crystal; symmetry; theory; calculated excess of the least direct gap over the band gap in TASK [eV]
Ca2SnS4; #31; TASK; 0.28